Simulation summary

Q: What does r2SCAN molecular dynamics give for the recoil ejection of Hf from the surface of monoclinic HfO₂(001) fluorinated with 7.6 bridging F/nm² (kick 25° from the outward normal at a random open azimuth to the Hf atom, which has 4 Hf-O and 2 Hf-F bonds to the surface and lies 1.13 Å below the highest atom, 1.06 nm² cell at 0 K, one trajectory after a recoil of 30.67 eV, the departing fragment being the kicked atoms with any ligands that hung on them, less any that have broken away) (remark: may be off, as the trajectory didn't conserve energy well)?
A: The kinetic energy of the departing fragment along the surface normal at t = 288.87 fs is 2.26 eV, the kinetic energy of the departing fragment along the surface normal at t = 322.61 fs is 2.68 eV and the kinetic energy of the departing fragment along the surface normal at t = 375.05 fs is 0.04 eV.